Simulation summary

formula, space group, case, theory, remark, "Ea(Rh, ∥ c, 300 °C) for net transport, non-tracer [eV]", "log10 D_Rh (cm²/s) at 100 °C, ∥ c, net transport, not tracer", "log10 D_Rh (cm²/s) at 300 °C, ∥ c, net transport, not tracer", "log10 D_Rh (cm²/s) at 400 °C, ∥ c, net transport, not tracer"
RhSi, Pnma, 0.2 at.% Si-rich, RPBE + transition-state theory with r2SCAN vibrations, the same calculation in r2SCAN missed its lab check on diffusion in compounds; a lower path may exist, 2.72, -41.7, -28.9, -25.4